Simulation summary

| Compound | Symmetry | System | Theory | Remark | ΔE_sub [eV] |
|---|---|---|---|---|---|
| orthorhombic Pb3O4 | Pbam | In-for-Pb substitution (site 1 of 2), substituted fraction x = 1/12 | TPSS | doubtful: it includes the strain energy of another functional's geometry | -0.72 |
| monoclinic Mo2WNbTe8 | Pm | Sb-for-Te substitution (site 7 of 8), substituted fraction x = 1/32 | MS1 | doubtful: it includes the strain energy of another functional's geometry | 0.58 |
| triclinic H2InAsO5 | P-1 | Zn-for-In substitution, substituted fraction x = 1/4 | PBEsol | - | 2.65 |
| Pd5SnP | P4/mmm | In substituting for Sn, 1 in 4 | HSE06 | - | -0.34 |
| orthorhombic MgHOF | Pnma | P-for-O substitution, substituted fraction x = 1/8 | SevenNet-l3i5+D3(BJ) (machine-learned potential) | - | 6.77 |
| monoclinic Fe4Cs7F15 | P21/c | Al-for-Fe substitution (site 1 of 2), substituted fraction x = 1/8 | r²SCAN | - | -3.10 |
| trigonal NbTiZr4N6 | P3m1 | C-for-N substitution (site 2 of 6), substituted fraction x = 1/24 | PBEsol | doubtful: the cells may differ in a second way, such as a distortion that only some of them made, so their differences needn't come from the stated change | 1.79 |
| rhombohedral ZnMg5O6 | R32 | Cd-for-Zn substitution, substituted fraction x = 1/4 | PBEsol | - | 1.21 |
| cubic MgBa2H6 | Fm-3m | Sb-for-Mg substitution, substituted fraction x = 1/8 | PBEsol | - | 4.51 |
| tetragonal ZnCdSi2As4 | I-4 | Hg-for-Zn substitution, substituted fraction x = 1/8 | PBEsol+D3(BJ) | doubtful: it includes the strain energy of another functional's geometry | 0.62 |
| monoclinic Sc3SiS2 | C2/m | In-for-Sc substitution (site 1 of 2), substituted fraction x = 1/15 | r²SCAN | - | 3.47 |
| monoclinic In4P2AsSb | Cm | Ge-for-P substitution (site 3 of 4), substituted fraction x = 1/8 | LDA | doubtful: it includes the strain energy of another functional's geometry | 1.01 |
| SrTa2V2O11 | Cm | Nb substituting for V (site 2 of 2), 1 in 4 | r²SCAN+D3(BJ)-ATM | - | -0.53 |
| trigonal Nb6Mg3O11 | P-3m1 | P-for-O substitution (next to 1 Mg and 3 Nb), substituted fraction x = 1/22 | SevenNet-0 (machine-learned potential) | - | 4.90 |
| orthorhombic Al2In4P3As3 | Pmm2 | S-for-P substitution (site 2 of 3), substituted fraction x = 1/6 | PBEsol | - | 0.20 |
| Sc4AgZn2In | R-3m | Al substituting for Zn, 1 in 8 | HSE06 | doubtful: it includes the strain energy of another functional's geometry | -0.18 |
| tetragonal Al4CoSc2Ge2 | I4/mmm | Cu-for-Ge substitution, substituted fraction x = 1/8 | r²SCAN | - | 1.08 |
| tetragonal FeNb4Ta3 | P4/mmm | Mo-for-Nb substitution (14-fold site), substituted fraction x = 1/16 | PBEsol | - | 0.20 |
| monoclinic SnInSr2 | P21/m | La-for-Sr substitution (next to 4 In and 3 Sn), substituted fraction x = 1/16 | r²SCAN | - | -0.25 |
| Ti3Ta3Si4 | C2 | In substituting for Si (site 3 of 3), 1 in 12 | r²SCAN | - | 2.67 |
| monoclinic SnGe3O8 | C2 | Bi-for-Ge substitution (site 2 of 2), substituted fraction x = 1/6 | r²SCAN | - | 3.54 |
| SrPt2CuSi2 | P-3m1 | Pb substituting for Si, 1 in 8 | HSE06 | - | 1.23 |
| triclinic Ni2Zr2P3 | P-1 | Fe-for-Ni substitution (site 1 of 2), substituted fraction x = 1/8 | BEEF-vdW | doubtful: it includes the strain energy of another functional's geometry | 0.38 |
| β-ZrSi | Cmcm | Mn substituting for Si, 1 in 12 | PBEsol | - | 2.21 |
| orthorhombic Au2KRbS2 | Amm2 | As-for-S substitution (6-fold site), substituted fraction x = 1/8 | MACE-MPA-0+D3(BJ) (machine-learned potential) | - | 1.57 |
| tetragonal Cu4Sc3Y | P4/mmm | Ti-for-Sc substitution (site 1 of 3), substituted fraction x = 1/12 | r²SCAN | - | 0.64 |
| monoclinic SnHfS2Se2 | C2 | Cl-for-S substitution (3-fold site), substituted fraction x = 1/8 | SevenNet-l3i5 (machine-learned potential) | - | -0.97 |
| A15 AuTa3 | - | Re-for-Ta substitution, substituted fraction x = 1/24 | r²SCAN | - | 0.08 |
| rhombohedral AlVSc2O6 | R3 | Zn-for-Al substitution, substituted fraction x = 1/4 | r²SCAN+rVV10 | - | 3.80 |
| kesterite-type ZnCu2GeS4 | - | Au-for-Zn substitution, substituted fraction x = 1/4 | r²SCAN | - | 2.30 |
| orthorhombic Ag2CsBr3 | Cmcm | S-for-Br substitution (4-fold site), substituted fraction x = 1/12 | PBEsol | - | 1.53 |
| monoclinic In2Sc3YN6 | C2 | O-for-N substitution (site 1 of 3), substituted fraction x = 1/18 | HSE06 | - | -1.96 |